With TASK, we obtain for interstitial H near the interface of amorphous HfO2 on amorphous SiO2 (0.8 Å into the amorphous HfO2 from interface 1, bonded to 1 O at charge +1, bonded to 2 Hf at charge -1) (remark: one site in one model; the same calculation in HSE06 missed its lab check) a (+1/-1) charge transition level above the VBM of amorphous HfO₂ of 3.21 eV.
Calculations on interstitial H near the interface of amorphous HfO2 on amorphous Al2O3 (2.7 Å into the amorphous HfO2 from interface 1, bonded to 1 O at charge +1, bonded to 2 Hf at charge -1) with HISS (remark: one site in one model; a metastable level in HSE06; includes a wider rearrangement of the stack; the H stays a proton, with its electrons on the stack's own atoms; its depth differs with its charge; the same calculation in HSE06 missed its lab check) yield a (+1/0) charge transition level above the VBM of amorphous HfO₂ of 5.69 eV.